HSE06 gives Sr<sub>2</sub>CaMgO<sub>4</sub> [Cmmm] (remark: doubtful: it includes the strain energy of another functional's geometry) an enthalpy of mixing ΔH<sub>mix</sub> from the Cmmm end members Ca<sub>3</sub>MgO<sub>4</sub> and Sr<sub>3</sub>MgO<sub>4</sub> of 58.54 meV per atom.